Simulation summary

At the DFT-LDA level, perovskite BaTiO3 with 4 Ca for Ba and 4 Hf for Ti in 8 formula units (one quasi-random cell, stress-free, space group P1, pseudocubic axes a ≤ b ≤ c) (remark: not checked against measurements) shows a lattice constant a of 3.932 Å, a lattice constant b of 3.959 Å, a lattice constant c of 4.010 Å and a volume per formula unit of 62.42 Å³.
According to DFT (PBEsol), sphalerite-type BeO with Zn occupying 50% of the cation sublattice (stress-free, one quasi-random Be24Zn24O48 cell) (remark: not checked against measurements) has a lattice constant a of 4.170 Å.
According to DFT (PBEsol), rutile TiO2–GeO2 with (101) superlattice ordering (2 and 2 cation planes in turn, stress-free, space group P21/c, the ideal rutile cell's axes) (remark: not checked against measurements) has a lattice constant a of 4.508 Å, a lattice constant b of 4.502 Å, a lattice constant c of 2.928 Å, a volume per formula unit of 29.71 Å³ and a largest deviation of a cell angle from 90° of 0.1 degrees.
According to r2SCAN meta-GGA, rock salt ZnO with S on 4.17% of the anion sites (stress-free, Zn48O46S2 cell) (remark: not checked against measurements) has a lattice constant a of 4.306 Å.
According to DFT (PBEsol), Ti-substituted Pca2₁ Hf0.5Zr0.5O2, 12.5% of cation sites ((001) film at -2% biaxial strain, one quasi-random Hf14Zr14Ti4O64 cell) (remark: not checked against measurements) has a lattice constant a of 5.121 Å, a lattice constant b of 4.892 Å and a lattice constant c of 5.091 Å.
At the DFT-LDA level, Li-Si codoped zincblende AlN with 2.08% and 4.17% of the cations replaced, respectively (stress-free, one quasi-random Al45Si2LiN48 cell) (remark: not checked against measurements) shows a lattice constant a of 4.337 Å.
At the r²SCAN+rVV10 level, AlN:Li,P (16.7 and 16.7 cat%, respectively), layered hexagonal structure with the layers fixed flat (stress-free, one quasi-random Al32Li8P8N48 cell) (remark: not checked against measurements) shows a lattice constant a of 3.276 Å and a lattice constant c of 4.102 Å.
At the DFT-LDA level, perovskite BaTiO3 with 4 La for Ba and 4 Al for Ti in 8 formula units (one quasi-random cell, stress-free, space group Cc, pseudocubic axes a ≤ b ≤ c) (remark: not checked against measurements) shows a lattice constant a of 3.846 Å, a lattice constant b of 3.846 Å, a lattice constant c of 3.854 Å, a volume per formula unit of 57.02 Å³ and a mean bond angle at the anions that join octahedra of 175.1 degrees.